| Crystal | Case | Method | Remark | Result |
|---|---|---|---|---|
| gas-phase reaction ZrCp(NEt2)3 → ZrCp(NEt2)2 + NEt2 | - | a collision-limit estimate on ωB97M(2)//PBE0-D3(BJ) | not checked against measurements | upper bound on log10(k∞/s⁻¹) at 200 °C -16.8; upper bound on log10(k∞/s⁻¹) at 300 °C -10.2; upper bound on log10(k∞/s⁻¹) at 400 °C -5.6 |
| I-elimination step SiI3N(C(CH3)(NCH3))(CH3)(ad) → SiI2N(C(CH3)(NCH3))(CH3)(ad) + I(ad) on the Ni termination of δ-Ni2Si(100) (axis convention b < a < c) | - | harmonic transition-state theory on optB88-vdW//rev-vdW-DF2 | the same calculation in rev-vdW-DF2 missed its lab check on barriers | base-10 logarithm of the per-site reverse rate constant in s⁻¹ at 300 °C and unit coverages -5.8; reactive sticking coefficient at 300 °C (log10) 0.0 |
| initially bare Ru(0001), then modified (added H: 5.3 per nm²) | recoil ejection of H from the surface, kick along the outward normal to the H atom, which has 3 H-Ru bonds to the surface and is outermost, 0.76 nm² cell at 0 K, one trajectory after a recoil of 3.034 eV | r²SCAN molecular dynamics | - | vertical rise Δz of H at 2.3 fs 0.54 Å; vertical rise Δz of H at 5.06 fs 1.06 Å; vertical rise Δz of H at 9.04 fs 1.58 Å; vertical rise Δz of H at 14.02 fs 2.01 Å |
| PCl3 adsorbate on Si(111) with a complete Si–H termination layer | associative (non-dissociative) adsorption at 0.87 nm⁻² | r²SCAN+rVV10 | - | adsorbate net charge from Bader analysis -0.03 e; adsorption-induced vacuum level shift 0.21 eV |